Calculated properties

Sc2S2Se (#71) by rev-vdW-DF2 -> lowest zone-centre optic mode frequency (negative when imaginary) 69.54 cm⁻¹